First-principles data

We ran PBEsol on the (11-20) surface of AlGaN2 (space group P3m1) (4.7 Å film) and found that its average nearest-neighbor distance is 1.843 Å, its extent of the slab's atomic coordinates along the surface normal is 3.240 Å and its closest atom–atom distance is 1.801 Å.